We ran PW6B95-D3(BJ)//ωB97X-D3(BJ) on the gas-phase exchange Mo(CH2CHCH2)Cp(CO)2 + TiCl₄ = MoCpCl(CO)2 + Ti(CH₂CHCH₂)Cl₃ (remark: not checked against measurements) and found that its transition-state enthalpy at 298 K (relative to the separated reactants, singlet path, step 2 of 2) is 136.4 kJ/mol.

We ran PBE0-D3(BJ)//ωB97X-D3(BJ) on the gas-phase ligand exchange PtH(CH3)2Cp + AlH3 → PtH2(CH3)Cp + AlH2(CH3) (remark: not checked against measurements) and found that its transition-state enthalpy at 298 K (relative to the separated reactants, singlet path, step 1 of 2) is 21.6 kJ/mol.

When the gas-phase silylation Ir(hfac)(CO)2 + Si2H6 → Ir(SiH3)(CO)2 + SiH3OC(CF3)(CHC(CF3)(O)) (hfac: hexafluoroacetylacetonate) is calculated with PW6B95-D3(BJ)//ωB97X-D3(BJ) (remark: not checked against measurements), the transition-state enthalpy at 298 K (relative to the separated reactants, singlet path, step 1 of 2) is 71.8 kJ/mol.

When gas-phase ligand exchange between BBr₃ and BCl₃ to form BBr₂Cl and BBrCl₂ is calculated with CCSD(T)//ωB97X-D3(BJ) (remark: not checked against measurements; its basis overbinds saddles with such heavy atoms, so the barrier is probably too low), the transition-state enthalpy at 298 K (relative to the separated reactants, singlet path, step 1 of 2) is 62.1 kJ/mol.

When the silylation channel of the gas-phase In(CH₃)₃ + Si₂Cl₆ reaction leading to In(SiCl₃)(CH₃)₂ + SiCl₃CH₃ is calculated with ωB97M-V//ωB97X-D3(BJ) (remark: not checked against measurements; a lower saddle may exist), the transition-state enthalpy at 298 K (relative to the separated reactants, singlet path, step 1 of 2) is 83.4 kJ/mol.

We ran ωB97M-V//ωB97X-D3(BJ) on the formation of WO₂(GeH₂Cl)Cl from WO₂Cl₂ and GeH₂ via gas-phase insertion (remark: this method missed its lab check on activation energies) and found that its transition-state enthalpy at 298 K (relative to the separated reactants, singlet path, step 2 of 2) is -121.7 kJ/mol.

When the gas-phase protolysis Pt(CH3)3Cp + HI → Pt(CH3)2CpI + CH4 is calculated with PW6B95-D3(BJ)//ωB97X-D3(BJ) (remark: the same calculation in ωB97M-V missed its lab check on activation energies; a run didn't converge), the transition-state enthalpy at 298 K (relative to the separated reactants, singlet path, step 1 of 2) is 86.2 kJ/mol.

When gas-phase ligand exchange between RhCl₃ and BBr₃ to form RhBrCl₂ and BBr₂Cl is calculated with PBE0-D3(BJ)//ωB97X-D3(BJ) (remark: not checked against measurements; a ground state's spin is unsure; a lower saddle may exist), the transition-state enthalpy at 298 K (relative to the separated reactants, singlet path, step 2 of 2) is -94.8 kJ/mol.